DFT-HSE06 gives V2NiSi2(001) surface (C2/m) (15.2 Å film) a computed band gap of 0.00 eV.
MS0 gives BaAu2Al3 (C2/m) a computed band gap of 0.00 eV.
BEEF-vdW predicts that Sr2FeO3Br (P4/nmm) has a computed band gap of 0.00 eV.
DFT-HSE06 predicts that RuNi5Al6 (Cmmm) has a computed band gap of 0.00 eV.